We ran GGA-PBEsol on the band of the Ge-H stretch of GeH bonded to three Ge (4 modes per cell) at the reacting site after the step Ge-H* + MoO2Cl2 → Ge-MoO2Cl* + HCl on H-terminated Ge(111) (one H per surface Ge atom) (cell area 1.2 nm²) (remark: the product may have lower forms) and found that its intensity-weighted band centre (harmonic) is 2007 cm-1.